First-principles data

When Ga2AlTe3 (space group C2/m) (+2.4% uniaxial strain along [010]) is calculated with rVV10, the E(ε) − E(0) is 2.865 meV atom⁻¹ and the uniaxial stress σ (positive in tension) is 1.186 GPa. When BaSr$_{3}$Zn$_{2}$ (space group P4mm, tetragonal) (uniaxial strain ∥ [001]: -1%) is calculated with r2SCAN+SOC, the DOS within ~0.2 eV of E$_{F}$ is 0.831 states/eV per atom, the E(ε) − E(0) is 0.361 meV atom⁻¹ and the uniaxial stress σ (positive in tension) is -0.314 GPa. We ran r²SCAN on Hg2PdCu3 (space group P-3m1) and found that its DOS within ~0.4 eV of E$_{F}$ is 0.301 states/eV per atom, its maximum zone-centre phonon frequency ω$_{max}$ of the modelled cell is 173.1 1/cm and its excess enthalpy over a mechanical mixture of Pm$\bar{3}$m PdCu and Pm$\bar{3}$m HgCu is -41.70 meV atom⁻¹. When discandium carbide (Sc$_{2}$C) (space group P$\bar{3}$m1, trigonal) is calculated with MS-PBEl, the cell volume per atom is 19 Å³/atom. When Nb$_{6}$InSn (space group Pm$\bar{3}$, cubic) (uniaxial strain ∥ [001]: -2%) is calculated with r2SCAN+rVV10, the DOS within ~0.2 eV of E$_{F}$ is 1.325 states/eV per atom and the uniaxial stress σ (positive in tension) is -3.421 GPa. When Pd$_{2}$In$_{3}$ (space group P$\bar{3}$m1, trigonal) (uniaxial strain ∥ [11$\bar{2}$0]: -1%) is calculated with PET-OMat-S (machine-learned potential), the E(ε) − E(0) is 0.496 meV atom⁻¹ and the uniaxial stress σ (positive in tension) is -0.757 GPa. We ran PET-OMAD-S (machine-learned potential) on Sc3C2 (space group R-3c) (remark: without LO-TO splitting) and found that its top zone-centre optical mode is 580 1/cm. When PdAl6Ge2 (space group P-62m) is calculated with PET-OMAD-S (machine-learned potential), the formation energy is -0.2 eV/atom. When Co$_{2}$AlGa$_{2}$ (space group P$\bar{3}$m1, trigonal) is calculated with HSE06, the compression modulus is 157 GPa. When Cs$_{3}$SbS$_{3}$ (space group R3m, rhombohedral) is calculated with GGA-PBEsol, the m$_{h}$* (harmonic average over directions) is 2.192 mₑ, the Voigt–Reuss–Hill shear modulus is 4.48 GPa, the polycrystalline Young's modulus (Hill) is 12.00 GPa, the single-crystal elastic constant C11 is 15.97 GPa and the single-crystal elastic constant C12 is 4.98 GPa. We ran LDA on Zn$_{2}$STe (space group P$\bar{4}$m2, tetragonal) and found that its cell volume per atom is 23 Å³/atom. We ran HSE06 on MgCdSSe (space group Pmm2, orthorhombic) (biaxial ε$_{∥}$ = -0.8%, (010) plane) and found that its theoretical bandgap energy is 2.6 eV. When stannite-type Cu$_{2}$CdSnTe$_{4}$ (uniaxial strain ∥ [100]: +2.25%) is calculated with GAM, the E(ε) − E(0) is 1.384 meV atom⁻¹ and the uniaxial stress σ (positive in tension) is 0.656 GPa. We ran HSE06 on Zn$_{2}$CuAl$_{3}$ (space group P$\bar{3}$m1, trigonal) and found that its cell volume per atom is 15 Å³/atom. When Nb$_{8}$Ag (space group I4/mmm, tetragonal) (biaxial ε$_{∥}$ = -1%, (001) plane) is calculated with GGA-PBEsol, the DOS within ~0.2 eV of E$_{F}$ is 0.946 states/eV per atom, the E(ε) − E(0) is 2.785 meV atom⁻¹ and the average in-plane normal stress (+ tensile, − compressive) is -2.626 GPa. We ran LDA on HfRuIrIn (space group F$\bar{4}$3m, cubic) and found that its DOS within ~0.2 eV of E$_{F}$ is 0.118 states/eV per atom.